| formula | symmetry | case | functional | average volume per atom [A^3/atom] |
|---|---|---|---|---|
| stannite Cu2CdSnS4 | I-42m | - | r2SCAN | 21 |
| BiGaS<sub>4</sub> | Cmmm | - | PBEsol | 23 |
| Sn9Si2C | P3m1 | -1.6% uniaxial strain along [1-100] | PET-MAD-S 1.6 (machine-learned potential) | 29 |
| PdPtSi | Amm2 | uniaxial [100] strain of +3% | r2SCAN | 14 |
| OSr<sub>2</sub>Te | P4/nmm | under an applied pressure of 6 GPa | r2SCAN | 25 |
| ordered SnHg<sub>0.5</sub>Zn<sub>0.5</sub>S<sub>2</sub> | R3m | - | PBEsol | 26 |
| Ge<sub>4</sub>Ir<sub>5</sub>Ni<sub>2</sub> | P3m1 | - | MACE-MPA-0 (machine-learned potential) | 15 |
| Fr3YLu2S6 | C2/m | at 2 GPa | r2SCAN | 28 |
| TiCo7 | P-6m2 | -1.5% biaxial strain in the (0001) plane | SevenNet-0 (machine-learned potential) | 11 |
| Cu<sub>3</sub>RuTi<sub>2</sub> | Cmmm | - | HSE12s | 14 |
| ordered Al<sub>0.5</sub>Ga<sub>1.5</sub>O<sub>3</sub> | R3 | +2% equibiaxial strain in (0001) | GFN1-xTB (tight binding) | 11 |
| KO<sub>3</sub>Ru | P2<sub>1</sub>/c | +1% equibiaxial strain in (001) | r2SCAN | 20 |